Calculated properties

[RPBE] diffusion of Ta along the fcc Cu Σ5 (210)[001] symmetric tilt GB (remark: the same calculation in r2SCAN missed its lab check): Ta interstitial(cy) migration barrier along [001] = 1.47 eV, Ta interstitial(cy) migration barrier along [1-20] = 1.47 eV